First-principles data

* CaCuFeF7 [C2/c]: r2SCAN total magnetic moment per atom 0.00 μ_B/atom
* MnTe (manganese telluride) [I4̄m2]: PBEsol total magnetic moment per atom 0.00 μ_B/atom
* WVS2Se2 [P3m1], on the lattice of WMoS2Se2: TPSS total magnetic moment per atom 0.14 μ_B/atom
* CoCuAl [Pmmm]: PBEsol total magnetic moment per atom 0.43 μ_B/atom
* Al₂Co [P3̄m1], at p = 4 GPa: PBEsol total magnetic moment per atom 0.11 μ_B/atom
* MnMoGe2 [P21], +1% biaxial strain in the (001) plane: PBE total magnetic moment per atom 0.64 μ_B/atom
* AlFe₂Mo [I4/mmm], (001)-plane biaxial strain: +2.25%, cell clamped out of plane: PBEsol total magnetic moment per atom 0.00 μ_B/atom
* Cs₃NiPb₄ [Cmcm]: PBE total magnetic moment per atom 0.00 μ_B/atom
* MnFePtNi9 [P4mm]: PBE total magnetic moment per atom 1.01 μ_B/atom
* Ba₂O₆RuV [P4/mmm]: vdW-DF-cx total magnetic moment per atom 0.14 μ_B/atom
* La2FeAlO6 [P4/mmm]: r2SCAN total magnetic moment per atom 0.23 μ_B/atom
* EuIn₂IrSn₂ [Cmcm]: PBE+U total magnetic moment per atom 0.00 μ_B/atom